Computed values

- K2PuSnBr8 (P2/m): HSE06 theoretical smallest direct band-gap energy E_g,dir 0.16 eV
- SCl2 (P212121): HSE06 theoretical smallest direct band-gap energy E_g,dir 3.31 eV, bandgap calculated with spin–orbit coupling (SOC) 3.25 eV
- SrTi(AsO4)2 (P-3): HSE06 theoretical smallest direct band-gap energy E_g,dir 4.52 eV, bandgap calculated with spin–orbit coupling (SOC) 4.30 eV
- C20H17F5N2O2 (P1): HSE06 theoretical smallest direct band-gap energy E_g,dir 5.34 eV, bandgap calculated with spin–orbit coupling (SOC) 5.32 eV
- Mn(BH4)2 (manganese(II) borohydride) (P-4n2): HSE06 theoretical smallest direct band-gap energy E_g,dir 5.50 eV
- bismuth tungsten oxide Bi2W2O9 (Pbcn): HSE06 theoretical smallest direct band-gap energy E_g,dir 3.64 eV, bandgap calculated with spin–orbit coupling (SOC) 3.50 eV, theoretical smallest direct gap including spin–orbit coupling (SOC) 3.57 eV [lab value: Bi2W2O9 (aurivillius-like): band gap = 3.0 eV]
- potassium neodymium actinium oxide K2NdAcO4 (P2/m): HSE06 (remark: 4f levels left out) theoretical smallest direct band-gap energy E_g,dir 4.79 eV, bandgap calculated with spin–orbit coupling (SOC) 4.45 eV, theoretical smallest direct gap including spin–orbit coupling (SOC) 4.56 eV
- manganese tantalum selenide MnTa4Se8 (F-43m): HSE06 theoretical smallest direct band-gap energy E_g,dir 0.79 eV, bandgap calculated with spin–orbit coupling (SOC) 0.78 eV
- SrCaSn (Pnma): HSE06 theoretical smallest direct band-gap energy E_g,dir 0.67 eV, bandgap calculated with spin–orbit coupling (SOC) 0.63 eV, theoretical smallest direct gap including spin–orbit coupling (SOC) 0.63 eV
- C12H8N4S4Zn (C2/c): r2SCAN+rVV10 theoretical smallest direct band-gap energy E_g,dir 2.98 eV
- CdRuF6 (R-3): r²SCAN theoretical smallest direct band-gap energy E_g,dir 0.61 eV
- BaMg(CO3)2 (barium magnesium carbonate) (R-3c): GW (G₀W₀@r2SCAN) theoretical smallest direct band-gap energy E_g,dir 7.90 eV, QP weight at the VBM 0.80, quasiparticle residue at the bottom of the conduction band 0.86, bandgap calculated with spin–orbit coupling (SOC) 7.90 eV, theoretical smallest direct gap including spin–orbit coupling (SOC) 7.90 eV
- potassium uranium molybdenum oxide K2U2MoO10 (P21/c): HSE06 theoretical smallest direct band-gap energy E_g,dir 3.73 eV, bandgap calculated with spin–orbit coupling (SOC) 3.22 eV, theoretical smallest direct gap including spin–orbit coupling (SOC) 3.22 eV
- Li4ScSbO6 (C2): HSE06 theoretical smallest direct band-gap energy E_g,dir 5.73 eV, bandgap calculated with spin–orbit coupling (SOC) 5.56 eV, theoretical smallest direct gap including spin–orbit coupling (SOC) 5.73 eV
- C16H17F3N2O2 (P-1): r2SCAN+rVV10 theoretical smallest direct band-gap energy E_g,dir 2.54 eV
- RbYMnWO6 (P21): HSE06 theoretical smallest direct band-gap energy E_g,dir 3.56 eV, bandgap calculated with spin–orbit coupling (SOC) 3.33 eV